Simulation summary

Q: What does HISS give for Ti3WIr2 [P4/mmm]?
A: The theoretical band-gap energy is 0.00 eV.

Task: estimate the GGA-PBEsol result for Zn$_{2}$AuMgSe$_{4}$ [I$\bar{4}$2m, tetragonal] ((001)-plane biaxial strain: +2.4%).
Answer: density of states within about 0.2 eV of the Fermi energy 0.651 states/eV per atom, E(ε) − E(0) 3.758 meV per atom and ⟨σ$_{∥}$⟩ (tension positive) 0.976 GPa

Task: estimate the HSE12s result for InSi2 [R-3m] (on the lattice of InGa2).
Answer: density of states within about 0.2 eV of the Fermi energy 0.383 states/eV per atom and mean carrier speed at the Fermi energy 8.698 10⁵ m/s

Task: estimate the GGA-PBEsol result for Sr$_{5}$Sb$_{2}$OTe [P4/mmm, tetragonal].
Answer: m$_{h}$* (harmonic average over directions) 0.213 mₑ, VRH shear modulus G 25.47 GPa, polycrystalline Young's modulus (Hill) 63.36 GPa, second-order elastic constant C$_{11}$ 85.34 GPa and second-order elastic constant C$_{12}$ 21.65 GPa